With PET-OMAD-S (machine-learned potential), we obtain for La4PdPSeS (P2/m) a modulus of rigidity (Hill average) of 25.84 GPa, a modulus of elasticity (Hill average) of 69.54 GPa, an ω_max(Γ) of the simulation cell of 259.1 cm^-1, an energy relative to the composition-weighted average of La4PdPS2 and La4PdPSe2 in their P2/m forms of -0.938 meV atom⁻¹, an isotropic Poisson ratio (VRH) of 0.345 and a longitudinal wave speed cL in a polycrystal of 4.166 km s⁻¹.
With PET-OMat-S+D3(BJ) (machine-learned potential), we obtain for ordered Cd0.8Mg0.2Se0.1S0.1Te0.8 (No. 1) a modulus of rigidity (Hill average) of 12.61 GPa, a modulus of elasticity (Hill average) of 34.35 GPa, an ω_max(Γ) of the simulation cell of 331.6 cm^-1, an energy relative to the composition-weighted average of Cd4MgSTe4 and Cd4MgSeTe4 in their Cm forms of 0.092 meV atom⁻¹, an isotropic Poisson ratio (VRH) of 0.362 and a longitudinal wave speed cL in a polycrystal of 3.310 km s⁻¹.
With PET-OMAD-S (machine-learned potential), we obtain for Sc6Ag5AuAl6 (P3) a modulus of rigidity (Hill average) of 35.26 GPa, a modulus of elasticity (Hill average) of 93.72 GPa, an ω_max(Γ) of the simulation cell of 313.8 cm^-1, an isotropic Poisson ratio (VRH) of 0.329, a longitudinal wave speed cL in a polycrystal of 4.830 km s⁻¹ and a polycrystalline shear wave velocity of 2.439 km s⁻¹.
With PET-MAD-S 1.6 (machine-learned potential), we obtain for Hf4SiC2 (Cmcm) a modulus of rigidity (Hill average) of 115.6 GPa, a modulus of elasticity (Hill average) of 282.4 GPa, an ω_max(Γ) of the simulation cell of 610.7 cm^-1, an isotropic Poisson ratio (VRH) of 0.221, a longitudinal wave speed cL in a polycrystal of 5.206 km s⁻¹ and a polycrystalline shear wave velocity of 3.114 km s⁻¹.
Calculations on Cu4Pd (No. 87) with PET-OMAD-S (machine-learned potential) yield a modulus of rigidity (Hill average) of 47.80 GPa, a modulus of elasticity (Hill average) of 130.4 GPa, an elastic stiffness coefficient c11 of 212.4 GPa, an elastic stiffness coefficient c12 of 123.4 GPa, an elastic stiffness coefficient c13 of 143.9 GPa and an elastic stiffness coefficient c33 of 188.2 GPa.
Calculations on Cu2NiPd3 (No. 123) with PET-OMat-S (machine-learned potential) yield a modulus of rigidity (Hill average) of 36.41 GPa, a modulus of elasticity (Hill average) of 101.4 GPa, an elastic stiffness coefficient c11 of 163.4 GPa, an elastic stiffness coefficient c12 of 157.6 GPa, an elastic stiffness coefficient c13 of 153.3 GPa and an elastic stiffness coefficient c33 of 169.3 GPa.
With PET-OMat-S (machine-learned potential), we obtain for Al5Mn (No. 189) a modulus of rigidity (Hill average) of 63.77 GPa, a modulus of elasticity (Hill average) of 159.4 GPa, an elastic stiffness coefficient c11 of 198.7 GPa, an elastic stiffness coefficient c12 of 59.39 GPa, an elastic stiffness coefficient c13 of 60.82 GPa and an elastic stiffness coefficient c33 of 195.1 GPa.
Calculations on Pt4NiCo3 (No. 1) with SevenNet-l3i5 (machine-learned potential) yield a modulus of rigidity (Hill average) of 63.27 GPa, a modulus of elasticity (Hill average) of 174.4 GPa, an ω_max(Γ) of the simulation cell of 279.1 cm^-1, an isotropic Poisson ratio (VRH) of 0.378, a longitudinal wave speed cL in a polycrystal of 4.531 km s⁻¹ and a polycrystalline shear wave velocity of 2.005 km s⁻¹.
With SevenNet-0 (machine-learned potential), we obtain for Al2CuNiLa (No. 129) a modulus of rigidity (Hill average) of 22.72 GPa, a modulus of elasticity (Hill average) of 62.70 GPa, an elastic stiffness coefficient c11 of 121.2 GPa, an elastic stiffness coefficient c12 of 52.68 GPa, an elastic stiffness coefficient c13 of 81.15 GPa and an elastic stiffness coefficient c33 of 118.4 GPa.
With PET-OMat-S (machine-learned potential), we obtain for Ge5Si4C (No. 160) a modulus of rigidity (Hill average) of 48.42 GPa, a modulus of elasticity (Hill average) of 120.3 GPa, an elastic stiffness coefficient c11 of 135.5 GPa, an elastic stiffness coefficient c12 of 48.93 GPa, an elastic stiffness coefficient c13 of 37.79 GPa and an elastic stiffness coefficient c33 of 182.8 GPa.
With PET-MAD-S 1.6 (machine-learned potential), we obtain for Cd6SrRa2As6 (No. 162) a modulus of rigidity (Hill average) of 22.89 GPa, a modulus of elasticity (Hill average) of 59.16 GPa, an ω_max(Γ) of the simulation cell of 178.8 cm^-1, an energy relative to the composition-weighted average of RaCd2As2 and SrCd2As2 in their P-3m1 forms of 11.16 meV atom⁻¹, an isotropic Poisson ratio (VRH) of 0.292 and a longitudinal wave speed cL in a polycrystal of 3.453 km s⁻¹.
With PET-MAD-S 1.6 (machine-learned potential), we obtain for SnLaCsF6 (No. 150) a modulus of rigidity (Hill average) of 17.80 GPa, a modulus of elasticity (Hill average) of 47.48 GPa, an elastic stiffness coefficient c11 of 63.00 GPa, an elastic stiffness coefficient c12 of 34.91 GPa, an elastic stiffness coefficient c13 of 32.44 GPa and an elastic stiffness coefficient c33 of 115.3 GPa.
With PET-OMat-S (machine-learned potential), we obtain for BaNi3Zn2 (P6/mmm) a modulus of rigidity (Hill average) of 40.04 GPa, a modulus of elasticity (Hill average) of 103.9 GPa, an elastic stiffness coefficient c11 of 129.1 GPa, an elastic stiffness coefficient c12 of 54.31 GPa, an elastic stiffness coefficient c13 of 61.87 GPa and an elastic stiffness coefficient c33 of 158.6 GPa.
With SevenNet-l3i5 (machine-learned potential), we obtain for CuSn2GaO4 (C2/m) a modulus of rigidity (Hill average) of 30.50 GPa, a modulus of elasticity (Hill average) of 78.07 GPa, an isotropic Poisson ratio (VRH) of 0.280, a longitudinal wave speed cL in a polycrystal of 4.082 km s⁻¹, a polycrystalline shear wave velocity of 2.257 km s⁻¹ and a θD from the mean sound velocity of 303.1 K.
Calculations on HgCd5S3Se3 (No. 8) with Stillinger-Weber (force field) yield a modulus of rigidity (Hill average) of 33.27 GPa, a modulus of elasticity (Hill average) of 83.68 GPa, an ω_max(Γ) of the simulation cell of 363.1 cm^-1, an isotropic Poisson ratio (VRH) of 0.258, a longitudinal wave speed cL in a polycrystal of 4.203 km s⁻¹ and a polycrystalline shear wave velocity of 2.402 km s⁻¹.
Calculations on RhIr3Cr12 (No. 202) with SevenNet-l3i5 (machine-learned potential) yield a modulus of rigidity (Hill average) of 61.02 GPa, a modulus of elasticity (Hill average) of 170.1 GPa, an ω_max(Γ) of the simulation cell of 282.1 cm^-1, an energy relative to the composition-weighted average of Cr3Ir and Cr3Rh in their Pm-3n forms of -2.012 meV atom⁻¹, an isotropic Poisson ratio (VRH) of 0.393 and a longitudinal wave speed cL in a polycrystal of 5.673 km s⁻¹.